Calculations on WSeTe [P-3m1] (-1% biaxial strain in the (0001) plane) with SevenNet-0+D3(BJ) (machine-learned potential) yield an energy relative to the unstrained cell of 2.239 meV/atom and a mean in-plane stress, positive in tension of -1.606 GPa.
Calculations on hexagonal ZrN [#194] (biaxial ε∥ = +1.5%, (101̄0) plane) with PET-OMat-S (machine-learned potential) yield an energy relative to the unstrained cell of 7.854 meV/atom and a mean in-plane stress, positive in tension of 6.849 GPa.
With MACE-MPA-0 (machine-learned potential), we obtain for glaserite-type K3NaSe2O8 [P-3m1] (+1.5% uniaxial strain along [1-100]) an energy relative to the unstrained cell of 0.484 meV/atom and a uniaxial stress, positive in tension of 0.603 GPa.
With CHGNet 0.3.0 (machine-learned potential), we obtain for tetragonal Tl₅Bi₃ [#140] (+1.5% strain along [100], no Poisson relaxation) an energy relative to the unstrained cell of 0.460 meV/atom and a uniaxial stress, positive in tension of 0.265 GPa.
With MACE-MPA-0 (machine-learned potential), we obtain for tetragonal ScNbSn₄ [#97] (biaxial ε∥ = -1.5%, (110) plane) an energy relative to the unstrained cell of 3.723 meV/atom and a mean in-plane stress, positive in tension of -1.734 GPa.
Calculations on trigonal WMo₃Se₃Te₅ [#156] (+1.12% [11̄00]/[0001] shear strain) with rev-vdW-DF2 yield an energy relative to the unstrained cell of 0.173 meV/atom and a shear stress of 0.212 GPa.
With GGA-PBEsol, we obtain for zinc-blende CuCl [F-43m] (-2% uniaxial strain along [001]) an energy relative to the unstrained cell of 0.444 meV/atom and a uniaxial stress, positive in tension of -0.344 GPa.
With r²SCAN, we obtain for In4Sb3I3 [P2/m] (-2.25% biaxial strain in the (001) plane, other dimensions held) (remark: doubtful: it includes the strain energy of another functional's geometry) an energy relative to the unstrained cell of 21.98 meV/atom.